First-principles data

We ran r²SCAN on Pd incorporated on the Zn sublattice (Pd_Zn) in Y₅Zn₂Bi (space group I4/mcm, tetragonal) (1 in 8) and found that its ΔE_sub is -1.06 eV.
We ran GGA-PBEsol on C incorporated on the P sublattice (C_P) (4-fold site) in LaCu₄P₃ (space group P4/mmm, tetragonal) (1 in 12) and found that its ΔE_sub is 3.26 eV.